DFT results

With r2SCAN meta-GGA, we obtain for an In atom (neighbours O at 2.06, 2.07, 2.15, 2.27 and 2.36 Å; nearest metal Zn at 3.05 Å; 5.45 Å from the defect) at an O vacancy holding one H (charge 0; as H on metal; the missing O was bonded to 2 In, 1 Ga and 1 Zn; nearest metals In at 2.1 Å, Zn at 2.2 Å, In at 2.3 Å, Ga at 3.2 Å and Ga at 3.4 Å) in a-InGaZnO$_{4}$ model prepared by cooling at 270 K/ps (remark: a learned potential made the glass; it may ionize in a larger cell; this form is never the stable one in HSE06) an integrated s spin density within the atom's PAW sphere of 0.003 electrons, an atomic p spin population (PAW sphere) of 0.001 electrons and a n$_{d}$↑ − n$_{d}$↓ in the atom's PAW sphere of 0.000 electrons.
Calculations on a complex of an Al-on-Sc substitution and a N-on-O substitution in cubic Sc$_{2}$O$_{3}$ (most stable configuration of each charge state) with HSE06 hybrid DFT (remark: the pair may not be bound; not checked against measurements) yield a (0/-) thermodynamic transition level above the valence band edge of 2.45 eV, a pressure coefficient of the (0/-1) transition level relative to the valence band maximum of 7 meV/GPa and a rate of change with pressure of E$_{C}$ − E$_{T}$ for the (0/-1) level of 1 meV/GPa.
Calculations on a W-on-Al substitution in ordered Ga$_{0.5}$Al$_{0.5}$Sb (No. 115) (ordered alloy) with DD-RSH-CAM yield a W–Sb nearest-neighbour bond length for charge +1 of 2.66 angstrom, a W off-site displacement, q = +1 of 0.05 angstrom, a W–Sb nearest-neighbour bond length for charge 0 of 2.68 angstrom, a W off-site displacement, q = 0 of 0.11 angstrom, a W–Sb nearest-neighbour bond length for charge -1 of 2.61 angstrom and a W off-site displacement, q = -1 of 0.02 angstrom.
Calculations on an O atom (bonded to 2 In and 2 Zn; 3.31 Å from the defect) at an O vacancy with one H 3.6 Å away (charge -1; as H on metal; the missing O was bonded to 1 In, 2 Ga and 1 Zn; the metals nearest to the vacant site are Ga at 1.3 Å, In at 1.7 Å, Zn at 2.7 Å, Ga at 3.1 Å and Zn at 3.3 Å) in amorphous In-Ga-Zn oxide (In:Ga:Zn = 2:1:3) with r2SCAN meta-GGA (remark: such values missed their lab check; a learned potential made the glass; metals trap two of the electrons, and in HSE06 such forms are almost never as stable as charge +1; the sign means little, as η is near 1) yield a C_Q(¹⁷O) of -2.43 MHz and a η$_{Q}$ of 0.94.
With ωB97X-D3(BJ), we obtain for the reactant complex of the gas-phase ligand exchange Ru(C2H5)Cp(CO)2 + Al(CH3)3 → Ru(C2H5)(CH3)(CO)2 + Al(CH3)2Cp (multiplicity: singlet) a scissile Ru–C bond distance of 2.23 angstrom, a Mayer bond index of the Ru-C bond that the reaction cleaves of 2.02, a scissile Al–C bond distance of 1.97 angstrom, a Mayer bond index of the Al-C bond that the reaction cleaves of 1.08, a r(Ru–C) for the bond made in the reaction of 3.86 angstrom and a Ru-C Mayer bond order (bond formed by the reaction) of 0.00.
With r2SCAN+rVV10 with HSE06 band edges, we obtain for Br on Te's site in Bi3SbTe6 (R-3m) (an ordered alloy, on the 3a site with 6 Bi neighbours at a mean 3.26 Å) (remark: a further charge may be stable; this method missed its lab check) a highest stable charge q of 1 e and a lowest stable charge state q of 0.00 e.
Calculations on the reaction MoF5* → MoF4* + F* on Si-terminated Mo3Si(110) precovered with 7.4 Cl per nm² (1.35 nm² cell) with harmonic transition-state theory on rev-vdW-DF2 (remark: this method missed its lab check on clean surfaces' barriers; the layer rearranges into a higher form than its reference, and a lower one may exist; it may split as it lands; the saddle has no imaginary mode on a rigid slab; may be too fast, as any rise to the separated fragments isn't counted) yield a 200 °C forward rate constant, log10(k/s⁻¹) of 7.3, a 300 °C forward rate constant, log10(k/s⁻¹) of 8.3 and a 400 °C forward rate constant, log10(k/s⁻¹) of 9.1.
With LAK on r2SCAN geometries, we obtain for an In atom (bonded to 6 O; 3.48 Å from the defect) at interstitial H (charge -1; as a hydroxyl; nearest metals Ga at 2.5 Å, In at 2.6 Å, In at 2.7 Å, Ga at 2.8 Å and In at 3.5 Å) in indium gallium oxide (amorphous, 2 In per 1 Ga) (remark: such values missed their lab check, which had only other elements; a learned potential made the glass; it may ionize in a larger cell; metals trap two of the electrons, and in HSE06 such forms are almost never as stable as charge +1; the sign means little, as η is near 1) a ¹¹⁵In C_Q of -157 MHz.
Calculations on the gas-phase dissociative electron attachment e⁻ + Pd(MeCp)(allyl) → Pd(MeCp) + allyl⁻ with ωB97M-V//ωB97X-D3(BJ) (remark: not checked against measurements) yield a minimum energy thermochemically required for the reaction at 0 K of 2.33 eV.
With r2SCAN meta-GGA, we obtain for an O atom (bonded to 2 In and 2 Zn at 1.97 to 2.25 Å) (the higher in coupling of 2 such) in indium zinc oxide (amorphous, 1 In per 2 Zn) (pristine, quenched model 4) (remark: such values missed their lab check; a learned potential made the glass) a C_Q(¹⁷O) of -3.17 MHz and a η$_{Q}$ of 0.70.
With r2SCAN on r2SCAN+rVV10 geometries, we obtain for the reaction Si-N + CH3OH → Si-OCH3 + H-N of one molecule with one Si-N bond in vitreous Si$_{2}$N$_{2}$O (for a single 1.73 Å bond selected for its low transition-state energy, attacked Si coordinated by 1 O and 3 N, leaving N by 3 Si at 93° and 156° to that bond) (remark: barely checked against measurements; a learned potential made the glass; other bonds change too; probably about 0.2 eV too low, to judge by coupled cluster on molecules; includes the molecule's move from another atom, where it may react more easily; the attacked bond doesn't fully break; a higher saddle may lie on the way) an activation energy relative to the molecule's lowest-energy state next to the bond of 1.01 eV.
Calculations on the reaction AlH3(N(CH3)3)* → AlH3* + N(CH3)3* on Al/Sc-terminated Al3Sc(111) precovered with 6.9 Cl per nm² (1.16 nm² cell) with RPBE//rev-vdW-DF2 (remark: an adsorbed state may be short-lived; it may split as it lands; only an estimate, as no saddle converged) yield an intrinsic activation energy of the surface step, from the adsorbed reactant of 0.33 eV.